DFT results

1. RbSbS2 in P-1: r2SCAN conduction-band effective mass 0.92 m_e
2. InSiHS in P$\bar{3}$m1: r2SCAN+rVV10 conduction-band effective mass 0.35 m_e
3. Ga2PSCl in Pmn21: r2SCAN+D4 conduction-band effective mass 0.47 m_e
4. BaAg$_{2}$Se$_{2}$ in I4/mmm: r2SCAN+rVV10 conduction-band effective mass 0.18 m_e
5. ThGeTe$_{4}$ in Cmc2$_{1}$: r2SCAN conduction-band effective mass 0.36 m_e
6. Ac2PtO2 in I4/mmm: r2SCAN conduction-band effective mass 0.50 m_e
7. Zn$_{6}$SnO$_{8}$ in Fm$\bar{3}$m: HSE06 with spin-orbit coupling where it matters conduction-band effective mass 0.25 m_e
8. Sr$_{2}$ScO$_{3}$Cl in P4/nmm: r2SCAN+rVV10 conduction-band effective mass 0.60 m_e